a-Al2O3 functionalized with OH at 7.2 groups/nm², surface O atom (bonded to 2 Al; 4.9 Å below the adsorbate-free surface's top heavy atom) beside reacted Hf(NEtMe)4 (turned into C12H33HfN4 (with H from the slab, on O)), adsorbed at an areal density of 0.45/nm² by HSE06 ΔSCF on r2SCAN+rVV10 geometries (remark: its lab check passed, but had no case like this; one small patch, and a learned potential made the glass; the surface is metastable, as it has a lower form; other products may be lower) → O 1s BE (vs. E_vac of the adsorbate-free surface, one-point calibration to experiment) 534.52 eV, ΔEB(O 1s) relative to the substrate line -1.47 eV
low-cristobalite SiO2 (101) facet terminated by single silanols at 4.9/nm², surface O atom (bonded to Si, and to Mo of the adsorbate; 0.3 Å below the adsorbate-free surface's top heavy atom) beside the adsorbed product of the step O-MoCl4* + BEt3 → O-MoEtCl3* + BEt2Cl (earlier: MoCl5 binds at O-H and loses Cl as HCl), adsorbed at an areal density of 0.61/nm² by HSE06 ΔSCF on r2SCAN+rVV10 geometries (remark: its lab check passed, but had no case like this; the product may have lower forms) → O 1s BE (vs. E_vac of the adsorbate-free surface, one-point calibration to experiment) 538.10 eV, ΔEB(O 1s) relative to the substrate line 0.15 eV
a-HfO2 functionalized with OH at 6.7 groups/nm², O atom (bonded to H and C; donating an H bond to O) of intact adsorbed acetylacetone (enol), adsorbed at an areal density of 0.84/nm² by PBEsol ΔSCF on r2SCAN+rVV10 geometries (remark: its lab check passed, but had no case like this; one small patch, and a learned potential made the glass) → O 1s BE (vs. E_vac of the adsorbate-free surface, one-point calibration to experiment) 538.48 eV, ΔEB(O 1s) relative to the substrate line 3.96 eV